Simulation summary

r2SCAN gives vacancy-trapped oxygen in V (Im-3m) (equilibrium vacancies, 1 bar O2, compound formation excluded) (remark: not checked against measurements; run without spin, though r2SCAN would give the crystal moments; beyond the dilute limit, so only a formal value) a log10 of the equilibrium concentration of dissolved O in atoms per host atom at 100 °C of 30.3, a log10 of the equilibrium concentration of dissolved O in atoms per host atom at 400 °C of 15.0 and a log10 of the equilibrium concentration of dissolved O in atoms per host atom at 800 °C of 8.0.